DFT results

Task: estimate the transition-state theory on rev-vdW-DF2//r2SCAN+rVV10 result for the reaction MoCl5 → MoCl4* + Cl* at a full inhibitor layer of (dimethylamino)trimethylsilane (bound by SiMe3(NMe2) → SiC3H9* + C2H6N*; 0.7 per nm²) on amorphous SiO$_{2}$ after drying, with exposed, strained Si and a free OH coverage of 1.4 per nm² (1.45 nm² supercell, gas pressure 10 Pa) (remark: not checked against measurements; one patch of a glass that a learned potential made; the slab has a lower form; with estimated vibrations).
Answer: Arrhenius parameter E$_{a}$ for the rate constant from the adsorbed state at 400 °C 1.03 eV, decadic logarithm of the rate coefficient in s⁻¹ for reaction out of the adsorbed state at 400 °C 3.9, log10 of the rate constant of the reverse reaction in s⁻¹ at 400 °C 3.0 and log10 of the forward rate per site in s⁻¹ at 400 °C, ignoring the reverse reaction -3.4

Task: estimate the transition-state theory on optB88-vdW//r2SCAN+rVV10 result for the reaction [C4H10O3P]* + Ru(tmm)(CO)3 → [C4H10O3P]Ru(tmm)(CO)2* + CO (Ru(tmm)(CO)3 = tricarbonyl(trimethylenemethane)ruthenium) at a full inhibitor layer of butylphosphonic acid (bound by BuPO3H2 + OH* → PC4H10O3* + H2O; 5.4 per nm²) on amorphous Al$_{2}$O$_{3}$ film surface with an areal OH density of 7.2/nm² (1.11 nm² supercell, gas pressure 10 Pa) (remark: not checked against measurements; from a constrained structure, not a true saddle; one patch of a glass that a learned potential made; the reference layer relaxed to a lower form; the slab has a lower form; with estimated vibrations).
Answer: Arrhenius parameter E$_{a}$ for the rate constant from the adsorbed state at 250 °C 3.80 eV, decadic logarithm of the rate coefficient in s⁻¹ for reaction out of the adsorbed state at 250 °C -24.6 and log10 of the fraction of impinging molecules that react at 250 °C -36.1

Q: What does transition-state theory on r2SCAN+rVV10 give for the reaction [C5H7O2]* + Ru(tmm)(CO)3 → [C5H7O2]Ru(tmm)(CO)2* + CO (Ru(tmm)(CO)3 = tricarbonyl(trimethylenemethane)ruthenium) at a full inhibitor layer of acetylacetone (enol) (bound by Hacac → C5H7O2* + ½ H2; 2.7 per nm²) on bare W(110) (1.48 nm² cell, gas at 10 Pa) (remark: not checked against measurements; a higher saddle may lie on the way; from a constrained structure, not a true saddle; the top may be a constrained point on the way into the layer; with estimated vibrations)?
A: The Arrhenius parameter E$_{a}$ for the rate constant from the adsorbed state at 250 °C is 2.39 eV, the log10(A / s⁻¹) for the reaction from the adsorbed state at 250 °C is 9.8, the decadic logarithm of the rate coefficient in s⁻¹ for reaction out of the adsorbed state at 250 °C is -13.2, the log10 of the rate constant of the reverse reaction in s⁻¹ at 250 °C is -1.7 and the log10 of the fraction of impinging molecules that react at 250 °C is -27.1.

Task: estimate the transition-state theory on rev-vdW-DF2//r2SCAN+rVV10 result for the reaction [C6H4N3]H* + Hf(NMe2)4 → [C6H4N3]Hf(NMe2)3* + HNMe2 (Hf(NMe2)4 = tetrakis(dimethylamido)hafnium) at a full inhibitor layer of benzotriazole (bound by benzotriazole → C6H5N3*; 1.9 per nm²) on Ru(0001) (clean surface) (1.57 nm² supercell, gas pressure 10 Pa) (remark: not checked against measurements; a higher saddle may lie on the way; with estimated vibrations).
Answer: Arrhenius parameter E$_{a}$ for the rate constant from the adsorbed state at 250 °C 0.44 eV, decadic logarithm of the rate coefficient in s⁻¹ for reaction out of the adsorbed state at 250 °C 8.9, log10 of the rate constant of the reverse reaction in s⁻¹ at 250 °C 7.3 and log10 of the fraction of impinging molecules that react at 250 °C -4.5

Task: estimate the transition-state theory on optB88-vdW//r2SCAN+rVV10 result for the reaction O-H* + RuCpEt(CO)2 → O-RuEt(CO)2* + CpH (RuCpEt(CO)2 = dicarbonyl(cyclopentadienyl)(ethyl)ruthenium) on amorphous HfO2 with 6.7 OH per nm² (1.19 nm² cell, gas at 10 Pa) (remark: r2SCAN+rVV10 missed its lab check on sticking probabilities; a higher saddle may lie on the way; one patch of a glass that a learned potential made).
Answer: Arrhenius parameter E$_{a}$ for the rate constant from the adsorbed state at 250 °C 1.27 eV, decadic logarithm of the rate coefficient in s⁻¹ for reaction out of the adsorbed state at 250 °C 0.2, log10 of the rate constant of the reverse reaction in s⁻¹ at 250 °C 7.4 and log10 of the fraction of impinging molecules that react at 250 °C -8.0

Q: What does transition-state theory on optB88-vdW//r2SCAN+rVV10 give for the reaction N-H* + HfCl4 → N-HfCl3* + HCl at a full inhibitor layer of CF3COOH (bound by CF3COOH + NH2* → C2O2F3* + NH3; 3.4 per nm²) on a-Si$_{3}$N$_{4}$ slab terminated by NH$_{2}$ (4.3 nm⁻²) and NH (4.3 nm⁻²) (1.16 nm² supercell, gas pressure 10 Pa) (remark: not checked against measurements; from a constrained structure, not a true saddle; its edge-sharing tetrahedra may be unusually reactive; one patch of a glass that a learned potential made; the slab has a lower form; with estimated vibrations)?
A: The Arrhenius parameter E$_{a}$ for the rate constant from the adsorbed state at 250 °C is 1.34 eV, the decadic logarithm of the rate coefficient in s⁻¹ for reaction out of the adsorbed state at 250 °C is 0.2, the log10 of the rate constant of the reverse reaction in s⁻¹ at 250 °C is 11.3 and the log10 of the fraction of impinging molecules that react at 250 °C is -8.9.